With r2SCAN + one-dimensional multiphonon theory with HSE06 coupling, we obtain for the point defect v_Sc in cubic scandium sesquioxide (Sc sublattice position coordinated by 6 O atoms, mean separation 2.12 Å, total spin magnetization 0 μB (charge state -1), 1 μB (charge state -2), metastable state of the -2 defect) (remark: one charge is never the lowest (negative U); the carrier changes its orbital on the way; one vibration describes it poorly; from an extrapolated curve; such values missed their lab check badly, and real capture can be far faster) a direct NMP electron capture cross section, 300 K, charge state -1 of 6.3e-20 cm². With DD-PBE0 on HSE06 geometries, we obtain for Al on Hf's site next to interstitial Cu in monoclinic HfO2 (space group P21/c) (charge -1, spin 1/2, about C1 symmetry, nucleus: Hf with 7 O at 2.07 to 2.26 Å and 1 Cu at 2.71 Å, 2.71 Å from the atom with the most spin) (remark: hardly checked against measurements for such a metal; this charge is never the stable one; the orbital term is left out, and may be large; the isotropic part lacks core polarization) an isotropic hyperfine coupling constant of ¹⁷⁷Hf of 2.37 MHz and a dipolar ¹⁷⁷Hf hyperfine coupling constant T (A∥ = a_iso + 2T) of 4.50 MHz.